* Ga,F-codoped polar orthorhombic Hf₀.₅Zr₀.₅O₂ (Pca2₁) with Ga on 6.25% of cation sites and F on 3.12% of anion sites, zero stress, single Hf₁₅Zr₁₅Ga₂O₆₂F₂ SQS, homogeneous polarization switching via the tetragonal phase: HSE06 on r2SCAN+rVV10 geometries (remark: the tetragonal structure is distorted) calculated band gap (at the transition state) 5.85 eV
* ZrO₂:(In,Nb) in the polar Pca2₁ phase, on 3.12% and 3.12% of cation sites respectively, σ = 0, single SQS configuration, Zr₃₀InNbO₆₄: LDA (remark: not checked against measurements) calculated band gap (counting any defect levels) 3.15 eV
* perovskite SrTiO3 with 2 Er for Ti and 1 O vacancy in 4 formula units, lowest arrangement found, stress-free, space group Pm: HSE06 on r2SCAN+rVV10 geometries (remark: not checked against measurements; 4f levels left out) calculated band gap 4.06 eV
* periodic (100) heterostructure of rutile-structured TiO₂ and HfO₂, alternating blocks of 5 and 1 cation layers, unstressed cell, SG P2: PBEsol (remark: not checked against measurements; the rutile cell can't hold a distortion that may lower it) calculated band gap 2.06 eV
* wurtzite Al0.67Sc0.33N with Si on 12.5% of the cation sites and compensating vacancies on 4.17% of the cation sites, stress-free, one quasi-random Al24Sc16Si6N48 cell: HSE06 on r2SCAN+rVV10 geometries (remark: this method missed its lab check) calculated band gap (counting any defect levels) 3.53 eV
* monoclinic (P21/c) Hf0.5Zr0.5O2 with Ge on 18.8% of the cation sites, stress-free, one quasi-random Hf13Zr13Ge6O64 cell: HSE06 (remark: not checked against measurements; the monoclinic phase is strongly distorted) calculated band gap (counting any defect levels) 5.19 eV
* m-HfO₂ (space group P21/c) with substitutional Y at 3.12% and Sc at 3.12% of cation sites plus charge-compensating vacancies at 1.56% of O sites, σ = 0, single SQS configuration, Hf₃₀YScO₆₃: HSE06 on r2SCAN+rVV10 geometries (remark: not checked against measurements) calculated band gap (counting any defect levels) 5.24 eV
* Hf₀.₅Zr₀.₅O₂ in the orthorhombic Pbcn structure with 6.25% Y and 6.25% Ta substitution on the cation sublattice, σ = 0, single SQS configuration, Hf₁₄Zr₁₄Y₂Ta₂O₆₄: HSE06 on r2SCAN+rVV10 geometries (remark: not checked against measurements) calculated band gap (counting any defect levels) 5.84 eV